InAg₂Mg₂(100) slab (space group P4/mbm, No. 127), 3.8 Å film / r2SCAN+SOC / surface energy 0.86 J/m2
BiSc₂Te (space group R-3m, No. 166) / PBEsol / density of electronic states g(E) within roughly 0.2 eV on either side of the Fermi level 0.544 states/eV per atom / Fermi-surface average of vF 4.706 10⁵ m/s
TaMo3Se8 (space group Pm), sheet, 2 layers / r2SCAN+rVV10 / cleavage energy 0.42 J/m2
rock-salt HfN (space group Fm-3m), Cu substituting for Hf, 1 in 27 / PBEsol (remark: doubtful) / substitution energy E_sub 3.92 eV
hexagonal ZrO (space group P-62m), Rh substituting for Zr (6-fold site), 1 in 18 / HSEsol / density of electronic states g(E) within roughly 0.4 eV on either side of the Fermi level 0.128 states/eV per atom
Fe₄Ge(110) slab (space group I4/m, No. 87), 8.7 Å film / HSE12s (remark: doubtful) / E_vac − EF 3.76 eV
Sc2In3 (space group P4/m) / HSE06 / density of electronic states g(E) within roughly 0.4 eV on either side of the Fermi level 0.533 states/eV per atom
NiSrGe₂(11-20) slab (space group R-3m, No. 166), 4.0 Å film / BEEF-vdW / density of electronic states g(E) within roughly 0.2 eV on either side of the Fermi level 0.755 states/eV per atom
Ca2Mg3Zn (space group R-3m), Au substituting for Zn, 1 in 4 / PET-MAD-S 1.6 (machine-learned potential) / substitution energy E_sub -1.05 eV
cubic perovskite BaNbO3 (space group Pm-3m) / optPBE-vdW (remark: doubtful) / density of electronic states g(E) within roughly 0.4 eV on either side of the Fermi level 0.296 states/eV per atom
CdCu₂GeSe₃Te (space group Cm, No. 8), Bi at the Te position (Bi_{Te}), 1 in 4 / SevenNet-l3i5 (machine-learned potential) / substitution energy E_sub 1.00 eV
Al₂CuAg₂(010) slab (space group Imm2, No. 44), 3.8 Å film / SCAN+rVV10 (remark: doubtful: it includes the strain energy of another functional's geometry) / surface energy 1.47 J/m2